| compound | symmetry | theory | remark | energy of mixing ΔE_mix (reference states: LaAg₂In and LaAg₂Mg, both in space group Fm3̄m) [meV/atom] |
|---|---|---|---|---|
| La₂Ag₄MgIn intermetallic | P4/mmm | PBEsol | doubtful: it includes the strain energy of another functional's geometry | 4.733 |